HSE06 predicts that Na2O5Si2 (space group Cc, monoclinic) has a theoretical band gap of 6.09 eV.
r2SCAN+rVV10 predicts that Na2S3Ti (space group C2/m, monoclinic) has a theoretical band gap of 1.33 eV.
HSE06 gives HgI2O6 (space group P-3, trigonal) a theoretical band gap of 3.52 eV.
HSE06 gives Ba3Mn2Cd4Sb6 (space group C2/m) a theoretical band gap of 0.92 eV.